formula & space group & theory & remark & mixing energy relative to GeSb$_2$Te$_4$ and SnSb$_2$Te$_4$ in the R$\bar{3}$m structure [meV atom⁻¹] \\
\hline
ordered Sn$_{0.5}$Ge$_{0.5}$Sb$_2$Te$_4$ & P2/m & r2SCAN & doubtful: the cells may differ in a second way, such as a distortion that only some of them made, so their differences needn't come from the stated change & 2.509 \\